compound & symmetry & case & method & result \\
\hline
(01$\bar{1}$3) V$_2$C surface & P$\bar{3}$m1, No. 164 & - & DFT-r2SCAN & surface energy per unit area 3.04 J/m² \\
In$_2$AgSe$_4$ & I$\bar{4}$, No. 82 & - & r2SCAN+rVV10 & formation enthalpy -0.43 eV per atom \\
Nb3Mo13 & R-3m & (10-14) surface & DFT-r2SCAN & surface energy per unit area 3.07 J/m² \\
CdMg$_3$S$_4$ & P$\bar{4}$3m, No. 215 & - & HSEsol & net magnetization 0.00 μB/atom \\
Sn$_2$Rb$_2$O$_3$ & R$\bar{3}$m, No. 166 & - & DFT-HSE06 & calculated min. direct gap 1.74 eV \\
CuBiSe & Pmn2$_1$, No. 31 & - & the bands' velocities (r2SCAN, with PBEsol's spin-orbit correction) & Drude plasma frequency from r2SCAN, SOC-corrected where applicable 3.33 eV \\
W3Mo13 & Amm2 & - & DFT-r2SCAN & formation enthalpy 0.00 eV per atom \\
LiVF5 & C2/c & - & DFT-r2SCAN & ρ 2.97 g/cm³; ΔE vs. competing phases 14 meV/atom; cohesive energy E$_c$ 4.66 eV per atom \\